According to DFT (r2SCAN), a (101) slab of orthorhombic Zr2Rh3Si4 (Cmce, No. 64) has a work function Φ of 4.44 eV. According to DFT (r2SCAN), a (130) slab of orthorhombic Sr3Co2Ni4P6 (Immm, No. 71) has a work function Φ of 3.74 eV. At the DFT (r2SCAN) level, the (211) surface of Cr2B (I4/mcm) (no spin) shows a work function Φ of 4.91 eV. In experiments on Cr2B (phase not stated), the work function is 2.46 eV (thermionic emission). At the DFT (r2SCAN) level, the (01-12) surface of NiZnP2 (P-3m1) (no spin) shows a work function Φ of 4.76 eV.